DFT results

At the PBEsol level, Au substituting for Cu (next to 2 Co and 10 Cu) in Cu3Co [#63] (dopant: Au, 8.33%) shows a density of states within about 0.4 eV of the Fermi level of 0.731 states/eV per atom, a spin polarisation near the Fermi level of -57.39 %, a net spin moment of the cell of 6.465 μB and a largest spin moment on one atom of 1.616 μB.